Simulation summary

Compound; Space group; System; Method; Volume per atom [A^3/atom]
GeSi3O8; P312; P312 order with 50% unlike pairs; SevenNet-0+D3(BJ) (machine-learned potential); 16
ScIn₂AlO₆; Cm; -; LDA; 11
lead zirconate titanate 50/50 (Pb₂ZrTiO₆); P4/mmm; -; LDA; 13
HfSnS₄; P3̄m1; -; rev-vdW-DF2; 23